{"compound": "In3Pd2", "space_group": "P-3m1", "system": "yttrium dopant on a palladium site (YPd), 5.56% Y", "method": "r2SCAN meta-GGA", "density of electronic states g(E) within roughly 0.4 eV on either side of the Fermi level [states/eV per atom]": 0.311}
{"compound": "B2Mg2NiRh5", "space_group": "P4/mbm", "method": "DFT-LDA", "density of electronic states g(E) within roughly 0.4 eV on either side of the Fermi level [states/eV per atom]": 0.713, "spin polarization ratio near the Fermi energy [%]": -22.00, "maximum spin magnetic moment on a single atom [μB]": 0.616}
{"compound": "InAlSb2", "space_group": "Cm", "method": "r2SCAN meta-GGA", "density of electronic states g(E) within roughly 0.4 eV on either side of the Fermi level [states/eV per atom]": 0.382}
{"compound": "AuAg14Zn", "space_group": "Amm2", "system": "neutral H interstitial, 32-atom cell", "method": "HISS", "density of electronic states g(E) within roughly 0.4 eV on either side of the Fermi level [states/eV per atom]": 0.210}